DFT results

Crystal & Space group & System & Method & Remark & Result \\
\hline
(111)-oriented In$_{2}$Sc$_{6}$N surface & Fm$\bar{3}$m & 5.1 Å slab & GGA-PBEsol & - & density of states within about 0.2 eV of the Fermi level 1.409 states/eV per atom \\
ScPdGa & Pnma & - & GGA-PBEsol & - & density of states within about 0.4 eV of the Fermi level 0.533 states/eV per atom \\
Hf$_{4}$C$_{2}$AsS & P$\bar{6}$m2 & - & r²SCAN & - & lattice constant a 3.406 Å; lattice constant c 12.21 Å \\
(11$\bar{2}$0)-oriented Ni$_{3}$Pd surface & R$\bar{3}$m & 7.7 Å slab & LDA & - & magnetic moment 0.60 μB/atom \\
Au$_{2}$Pt$_{2}$Mg$_{7}$ & Imm2 & - & GGA-PBEsol & - & density of states within about 0.4 eV of the Fermi level 0.324 states/eV per atom \\
Li$_{2}$KSb & - & (010) thin film, about 14 Å thick, orientation given in the ordered crystal's axes, with indium in place of the outermost lithium & r²SCAN & - & ionization potential 4.19 eV \\
GaInTe$_{2}$ & - & zinc on the indium site (Zn$_\text{In}$) in a sheet, on 1 of 9 sublattice sites & r²SCAN & doubtful & work function 5.43 eV \\
(11$\bar{2}$0)-oriented Sn$_{2}$Ni$_{2}$Cu$_{3}$Ag surface & R$\bar{3}$m & 10.7 Å slab & HSE & - & work function 4.54 eV \\
(100)-oriented Sn$_{2}$Ag$_{3}$Au$_{4}$ surface & C2/m & 17.5 Å slab & GGA-PBEsol & - & mean distance to the nearest neighbour 2.836 Å; distance between the film's outermost nuclei 15.98 Å; shortest distance between two atoms 2.769 Å \\
SbSI (antimony sulfoiodide) & C2/m & bromine on the iodine site (Br$_\text{I}$), on 1 of 12 sublattice sites & r2SCAN+D3(BJ) & - & lattice constant a 12.62 Å; lattice constant b 4.064 Å; lattice constant c 8.904 Å; mean distance from the doped site to its 2 nearest neighbours 2.940 Å; change in volume per atom -0.802 % \\
(001)-oriented TaTiSb surface & I4/mmm & 7.1 Å slab & r2SCAN+SOC & - & surface energy 0.80 J/m2 \\
Hf2SnSe5Te & Cm & neutral Se vacancy (site 4 of 5), 27-atom cell, from the pure elements & r2SCAN+D3(BJ) & - & formation energy 1.84 eV \\
Pt5Sn & Cmmm & (010) surface, 11.9 Å film & r2SCAN+SOC & - & density of states within about 0.2 eV of the Fermi level 0.766 states/eV per atom \\
(110)-oriented Fe$_{5}$Sb$_{4}$ surface & I4/m & 19.6 Å slab & PET-OMat-S (machine-learned potential) & - & surface energy 0.37 J/m2 \\
(110)-oriented AuPt$_{2}$ surface & I4/mmm & 7.9 Å slab & HSEsol & doubtful: it includes the strain energy of another functional's geometry & surface energy 1.92 J/m2 \\
wurtz-stannite Cu$_{2}$MgSiS$_{4}$ & - & lead on the silicon site (Pb$_\text{Si}$), on 1 of 4 sublattice sites & r2SCAN+rVV10 & - & substitution energy 2.21 eV \\
V$_{3}$S$_{2}$ & I4/mmm & ultrathin sheet, 2-layer stack & MS-B86bl & - & density of states within about 0.2 eV of the Fermi level 0.602 states/eV per atom \\
Pt$_{2}$TaS$_{3}$Se$_{3}$ & P3m1 & neutral tantalum monovacancy (V$_\text{Ta}$), 36 atoms/cell & r2SCAN+D3(BJ) & - & mean outward shift of the defect site's first shell of neighbours -0.014 Å; largest shift of a host atom 0.115 Å \\
ZrTaCoSi2 & I-4m2 & - & GGA-PBEsol & - & magnetic moment 0.31 μB/atom \\
BaPdCl4 & Pbcn & Ga substituting for Pd, 1 in 4 & r²SCAN & - & net spin moment of the cell 1 μB; largest spin moment on one atom 0.707 μB \\
(110)-oriented AuPd$_{4}$W surface & Pmmm & 6.8 Å slab & r²SCAN & - & surface energy 1.65 J/m2 \\
TlFrCl$_{3}$ & R$\bar{3}$ & indium on the thallium site (In$_\text{Tl}$) (site 1 of 2), on 1 of 6 sublattice sites & DSH & - & theoretical widest gap near the Fermi level 2.710 eV; theoretical gap between filled and empty levels 2.710 eV \\
(11$\bar{2}$0)-oriented CuLaMgP$_{2}$ surface & P3m1 & 8.2 Å slab & HSE & - & mean distance to the nearest neighbour 2.514 Å; distance between the film's outermost nuclei 6.204 Å; shortest distance between two atoms 2.360 Å \\
Fe (iron) & Fm$\bar{3}$m & - & LDA & - & density of states within about 0.2 eV of the Fermi level 1.677 states/eV per atom; mean Fermi velocity 3.673 10⁵ m/s \\
MgCs$_{2}$Cl$_{4}$ & I4/mmm & - & GGA-PBEsol & - & bulk modulus 21 GPa \\
La2CdZnAs2O2 & P-4m2 & - & GGA-PBEsol & - & theoretical widest gap near the Fermi level 0.784 eV; theoretical gap between filled and empty levels 0.784 eV \\
Bi$_{2}$Mg$_{2}$Ba & I4/mmm & neutral magnesium monovacancy (V$_\text{Mg}$), vs. pure elements, 45 atoms/cell & PET-MAD-S 1.6 (machine-learned potential) & - & formation energy 1.46 eV \\
Ga$_{4}$InPt$_{3}$La$_{2}$ & P$\bar{4}$m2 & neutral indium-on-lanthanum antisite defect (In$_\text{La}$), vs. pure elements, 30 atoms/cell & GGA-PBEsol & - & formation energy 3.25 eV \\
CoRu$_{4}$Ta$_{2}$Ti$_{3}$ & P4mm & - & HSE & - & density of states within about 0.4 eV of the Fermi level 0.652 states/eV per atom \\
In$_{5}$PtCa & P4/mmm & iron on the platinum site (Fe$_\text{Pt}$), on 1 of 4 sublattice sites & r²SCAN & - & substitution energy 2.21 eV \\
(11$\bar{2}$0)-oriented OsFrF$_{6}$ surface & R$\bar{3}$ & 12.1 Å slab & r2SCAN+D3(BJ)-ATM & - & ionization potential 7.25 eV \\
Zr2AuAg & P4mm & (110) surface, 7.4 Å film & BEEF-vdW & - & density of states within about 0.2 eV of the Fermi level 0.968 states/eV per atom \\